Computed values

Zr2InGa2 in No. 127, neutral indium on the gallium site (In_Ga), 30-atom cell by HSE06 hybrid DFT → density of states within about 0.4 eV of the Fermi level 0.356 states/eV per atom
InGa2P3 in No. 156 by r2SCAN meta-GGA → calculated widest gap near the Fermi level 1.314 eV, calculated gap between filled and empty levels 1.314 eV
Hf3TiSe8 in No. 10, isolated sheet, 1 layer by rVV10 → ionization energy 5.5 eV
MgFe6P4 in P-6m2, O substituting for P (6-fold site), 1 in 12 by DFT (PBEsol) → substitution energy 1.1 eV